DFT (r2SCAN) gives Zr2TiPdNi3P4 (space group Pm) a calculated Eg of 0.00 eV.

DFT-PBEsol gives a (100)-oriented Pt4Cu3Sn surface (space group No. 139) (8.0 Å thick layer) a calculated Eg of 0.00 eV.

HISS gives PtRh5Al6 (space group No. 65) a calculated Eg of 0.00 eV.

HISS predicts that a (100)-oriented NbW4Mo2 surface (space group No. 42) (7.9 Å thick layer) has a calculated Eg of 0.00 eV.

DFT (r2SCAN) gives a (010)-oriented Ba6NO3F2 surface (space group No. 12) (17.6 Å thick layer) a calculated Eg of 0.00 eV.

hybrid DFT (HSE06) gives the (10-10) surface of Mg6PtAg2 (space group P-3m1) (16.2 Å film) a calculated Eg of 0.00 eV.

PBEsol+DMFT gives CoCu3Al4 (space group No. 123) a calculated Eg of 0.00 eV.

TM predicts that Ti2AgAu3Ga2 (space group No. 99) has a calculated Eg of 0.00 eV.

evGW0@r2SCAN gives MgAuInTe3 (space group No. 1) a calculated Eg of 0.54 eV.

HSE12 gives the (100) surface of MgHg2S3 (space group Cmc21) (6.1 Å film) a calculated Eg of 3.35 eV.

HISS predicts that a (010)-oriented AcCN2F surface (space group No. 11) (10.3 Å thick layer) has a calculated Eg of 4.63 eV.

BEEF-vdW gives the (10-10) surface of Ca6PdBi2 (space group P-62m) (14.5 Å film) a calculated Eg of 0.00 eV.